First-principles data

At the GFN1-xTB (tight binding) level, NTi (under uniaxial strain of +1.5% in the [111] direction) shows a strain energy of 1.979 meV/atom and a σ (uniaxial, tension positive) of 3.917 GPa. At the PET-MAD-S 1.6+D3(BJ) (machine-learned potential) level, GaInO4Zn in R3m (under uniaxial strain of +0.8% in the [11-20] direction) shows a strain energy of 0.343 meV/atom and a σ (uniaxial, tension positive) of 1.241 GPa. According to LDA, SnMgS2 in P4mm (at 2 GPa) has a volume per atom of 21.3 Å³ per atom. At the HSE06 level, HfO9Sr3Zr2 in P4/mmm (in the unit cell of Sr3HfTi2O9) shows a calculated energy gap of 5.17 eV. According to r²SCAN+D4, Ga3InS2Se2 in P3m1 (under uniaxial strain of +1.5% in the [1-100] direction) has a volume per atom of 24.6 Å³ per atom. According to vdW-DF, Co3Ni4Cu3 in P3m1 (-3% biaxial strain in the (0001) plane) has a magnetic moment of 0.64 μ_B/atom. At the MACE-MPA-0+D3(BJ) (machine-learned potential) level, AlPS4 in I222 (+0.8% (001) biaxial strain) (remark: doubtful: it relaxed to a cell whose proportions differ from the given one's by over 8%; without LO-TO splitting) shows a maximum zone-center phonon frequency (no LO-TO splitting) of 568 cm-1. According to WC, Cd2Mn2SeTe3 in P3m1 has a density of electronic states g(E) within roughly 0.2 eV on either side of the Fermi level of 0.285 states/eV per atom, an electron spin polarization in an energy window around EF of -6.50 % and a largest atomic spin magnetic moment of 4.499 Bohr magnetons. According to PBE+D3(BJ), HgMg2SeTe2 in P3m1 (+1.2% (0001) biaxial strain) has a volume per atom of 32.0 Å³ per atom. According to LDA, Al2NP in P3m1 has a volume per atom of 14.7 Å³ per atom. According to MACE-MPA-0 (machine-learned potential), HfO6RuSr2 in I4/m (remark: without LO-TO splitting) has a maximum zone-center phonon frequency (no LO-TO splitting) of 730 cm-1. According to MACE-MPA-0 (machine-learned potential), BClCu4N2 in P4/mmm has a volume per atom of 12.6 Å³ per atom.